Compound & Space group & Case & Functional & Remark & Average electron effective mass [m_e] \\
\hline
In$_{4}$BP$_{5}$ & I$\bar{4}$m2, no. 119 & - & SCAN+rVV10 & doubtful & 0.17 \\
Pb$_{5}$SSe$_{2}$Te$_{2}$ & R3m, no. 160 & - & PBEsol & doubtful & 0.12 \\
In$_{6}$GaAs$_{7}$ & R3, no. 146 & lattice parameters set to In$_{6}$GaP$_{7}$ values & PBEsol & doubtful: the gap is so narrow that the bands may be inverted & 0.02 \\
CIN & Pmmn, no. 59 & at 1.5 GPa & LAK & - & 0.82 \\